First-principles data

crystal	case	functional	remark	film energy relative to the polar orthorhombic phase (Pca2_1) film [meV per formula unit]
polar Pca2₁ phase of HfO₂ with 6.25 cat.% Gd and compensating vacancies on 1.56% of O sites	coherent with the (001) plane of the polar phase at -2% biaxial strain, in its own most stable orientation, one SQS supercell (Hf₃₀Gd₂O₆₃)	r2SCAN	not checked against measurements	-23.3